Calculated properties

formula; case; theory; remark; result
methyl-terminated amorphous SiO2 with residual OH (2.8 Si-CH3 and 1.4 OH per nm²), a model of SiOCH; "Co(CO)3(NO) adsorbed on a full inhibitor layer of (dimethylamino)trimethylsilane (bound by SiMe3(NMe2) + H* → SiC3H9* + C2H7N; 0.7 per nm²), cell footprint 1.45 nm², gas pressure set to 10 Pa"; transition-state theory on ωB97M-V//r2SCAN+rVV10; "not checked against measurements; its electronic state is in doubt; one patch of a glass that a learned potential made; the slab may have a lower form; with estimated vibrations"; log₁₀ of the equilibrium fractional surface coverage of the undissociated molecule at 250 °C, reactions excluded -8.0
silicon (100)-(2×1) surface in which every dimer carries one OH group and one hydrogen atom (OH always on the same side of the row); reaction Ru(tmm)(CO)3 → Ru(tmm)(CO)2* + CO (Ru(tmm)(CO)3 = tricarbonyl(trimethylenemethane)ruthenium), 1.18 nm² surface unit cell; r2SCAN+rVV10; this method missed its lab check on barriers; "reaction barrier from the adsorbed state 1.73 eV; apparent activation energy relative to the separated reactants 1.17 eV"
amorphous Al2O3 with 7.2 OH per 100 Å² of surface; reaction O-H* + Ru(EtCp)(dmpd) → O-Ru(dmpd)* + EtCpH (Ru(EtCp)(dmpd) = (2,4-dimethylpentadienyl)(ethylcyclopentadienyl)ruthenium), cell footprint 1.11 nm², gas pressure set to 10 Pa; transition-state theory on r2SCAN+rVV10; "this method missed its lab check on sticking probabilities; crowded by its periodic images; one patch of a glass that a learned potential made; the slab has a lower form"; "log10 of the forward prefactor in s⁻¹ at 250 °C, with the adsorbed state as the initial state 12.5; decadic logarithm of the rate coefficient in s⁻¹ for reaction out of the adsorbed state at 250 °C -2.9"
bare (100) face of TiN; "reaction [C6H6N]* + Ru(EtCp)(NC4H4) → EtCp* + [C6H6N]Ru(NC4H4) (Ru(EtCp)(NC4H4) = (ethylcyclopentadienyl)(pyrrolyl)ruthenium) at a full inhibitor layer of aniline (bound by aniline → C6H6N* + ½ H2; 4.5 per nm²), cell footprint 1.78 nm², gas pressure set to 10 Pa"; transition-state theory on rev-vdW-DF2//r2SCAN+rVV10; "not checked against measurements; from a constrained structure, not a true saddle; its electronic state is in doubt; with estimated vibrations"; decadic logarithm of the rate coefficient in s⁻¹ for reaction out of the adsorbed state at 250 °C -51.3
Si0.5Ge0.5(100) surface with each dimer's Si bearing OH and its Ge bearing H, on alternate sides of the dimer row; inhibitor layer of aniline (bound by aniline → C6H6N* + H*, opening a bond of the surface), 1.22 nm² surface unit cell; ωB97M-V//r2SCAN+rVV10; "r2SCAN+rVV10 missed its lab check on layers' densities and losses; this layer may not form"; saturation density of molecules, until sites are exhausted or further molecules bind over 0.6 eV more weakly than the first 3.3 molecules per nm²
bare Mo(110); "MoCl5 adsorbed on a full inhibitor layer of 1,3-diisopropylimidazol-2-ylidene (bound by IiPr → C9H15N2* + ½ H2; 2.0 per nm²), 1.54 nm² cell"; rev-vdW-DF2//r2SCAN+rVV10; "not checked against measurements; the adsorbed precursor is ionized, so this holds only at about one per cell; the reference layer relaxed to a lower form"; energy of molecular adsorption, with negative values meaning bound -2.16 eV
β-Si3N4(0001) with 6.0 OH and 6.0 NH per nm², carrying the product of O-H* + Ru(dmpd)2 → O-Ru(dmpd)* + Hdmpd; reaction Ru(dmpd)* + H2 → RuH* + Hdmpd, cell footprint 1.50 nm², gas pressure set to 10 Pa; transition-state theory on ωB97M-V//r2SCAN+rVV10; "not checked against measurements; the precursor's own reaction is doubtful; the slab has a lower form"; "EA (Arrhenius) for volatile product desorption at 250 °C 2.41 eV; log10[k_des(product) (s⁻¹)] at 250 °C -2.4"
amorphous WO3 with 4.1 OH/nm² (model of the native oxide on W); reaction Mo(NMe2)4 → Mo(NMe2)3* + NMe2* (Mo(NMe2)4 = tetrakis(dimethylamido)molybdenum), 1.46 nm² surface unit cell; rev-vdW-DF2//r2SCAN+rVV10; "r2SCAN+rVV10 missed its lab check on barriers; from a constrained structure, not a true saddle; its electronic state is in doubt; one patch of a glass that a learned potential made"; "reaction barrier from the adsorbed state 0.50 eV; apparent activation energy relative to the separated reactants -1.34 eV"
bare (0001) face of ruthenium; "reaction Hf(MeCp)2Me2 → C14H19Hf* + H* (by C-H scission; Hf(MeCp)2Me2 = dimethylbis(methylcyclopentadienyl)hafnium), cell footprint 1.57 nm², gas pressure set to 10 Pa"; transition-state theory on rev-vdW-DF2//r2SCAN+rVV10; "this method missed its lab check on sticking probabilities; a higher saddle may lie on the way; a lower path may exist; the adsorbed molecule has a nearly broken bond; with estimated vibrations"; "Arrhenius activation energy for reaction from the adsorbed state (250 °C) 0.19 eV; decadic logarithm of the rate coefficient in s⁻¹ for reaction out of the adsorbed state at 250 °C 10.7"
bare (110) face of tungsten; "reaction [C2H5S]* + HfCl4 → Cl* + [C2H5S]HfCl3* at a full inhibitor layer of ethanethiol (bound by EtSH → C2H5S* + ½ H2; 6.1 per nm²), less one molecule per cell,, cell footprint 1.48 nm², gas pressure set to 10 Pa"; transition-state theory on r2SCAN+rVV10; "not checked against measurements; from a constrained structure, not a true saddle; the top may be a constrained point on the way into the layer; with estimated vibrations"; "log10 of the forward prefactor in s⁻¹ at 250 °C, with the adsorbed state as the initial state 11.6; decadic logarithm of the rate coefficient in s⁻¹ for reaction out of the adsorbed state at 250 °C 7.8"
HfO2 (amorphous, bare surface); tetrakis(tert-butoxo)hafnium adsorbed, cell footprint 1.19 nm², gas pressure set to 10 Pa; transition-state theory on optB88-vdW//r2SCAN+rVV10; "not checked against measurements; crowded by its periodic images; one patch of a glass that a learned potential made"; log₁₀ of the equilibrium fractional surface coverage of the undissociated molecule at 250 °C, reactions excluded 0.0
bare Cu(111); "reaction Ru(PhEt)(Et-chd) → Ru(Et-chd)* + PhEt* (Ru(PhEt)(Et-chd) = (1-ethyl-1,4-cyclohexadiene)(ethylbenzene)ruthenium) at a full inhibitor layer of butanethiol (bound by BuSH → C4H9S* + ½ H2; 6.1 per nm²), less one molecule per cell,, 1.48 nm² cell, gas at 10 Pa"; transition-state theory on optB88-vdW//r2SCAN+rVV10; "not checked against measurements; a surface atom is drawn up, over an unknown barrier; from a constrained structure, not a true saddle; the final products' energy is unknown; the inhibitors move aside, over an unknown barrier; with estimated vibrations"; "log10 of the net rate per site in s⁻¹ at 150 °C, ignoring competing reactions -25.2; log10 of the net rate per site in s⁻¹ at 250 °C, ignoring competing reactions -20.6; log10 of the net rate per site in s⁻¹ at 350 °C, ignoring competing reactions -17.5"